B3LYP predicts that Ga2 S1 Se1 Te1 [#9] (remark: doubtful: it includes the strain energy of another functional's geometry) has a mixing energy relative to Ga<sub>2</sub>S<sub>2</sub>Se and Ga<sub>2</sub>Te<sub>2</sub>Se in the Cc structure of 30.06 meV per atom.